DFT results

compound  space group  case  theory  remark  electron effective mass [m_0]
ReSeTe  P$\bar{1}$  isolated sheet, 1 layer thick  r2SCAN+D3(BJ)  doubtful  2.38
RhTeBr  P2$_{1}$/m  isolated sheet, 1 layer thick  EV93  -  0.28
Ga$_{6}$Se$_{5}$S  Cm  -  r2SCAN+D3(BJ)  doubtful  0.17
SrCa2O3  P-3m1  -  PBEsol  -  0.53